DFT results

We ran HSE06 on r²SCAN geometries on an O atom (bonded to 3 In and 1 Ga; 2.90 Å from the defect) at an O vacancy holding one H (charge -1; as H on metal; the missing O was bonded to 1 In, 2 Ga and 1 Zn; nearest metals Ga at 1.8 Å, Ga at 2.1 Å, In at 2.3 Å, Zn at 2.4 Å and In at 3.7 Å) in amorphous InGaZnO4 (remark: such values missed their lab check; a learned potential made the glass; metals trap two of the electrons, and in HSE06 such forms are almost never as stable as charge +1) and found that its quadrupole coupling C_Q of ¹⁷O is -3.80 MHz.